Computed values

YCuS2 (P2/m) by HSE06 hybrid DFT => theoretical band gap Eg 2.13 eV